{"compound": "ω-Zr(0001)", "system": "11.4 Å thick film", "method": "SevenNet-0 (machine-learned potential)", "surface energy [J/m²]": 1.6, "lab value": "Zr (α (hcp), P63/mmc): mean surface energy = 1.9 J/m²"}
{"compound": "GaAlP2", "space_group": "R3m", "system": "(11-20) surface, 3.9 Å film", "method": "RPBE", "remark": "doubtful: it includes the strain energy of another functional's geometry", "surface energy [J/m²]": 0.5}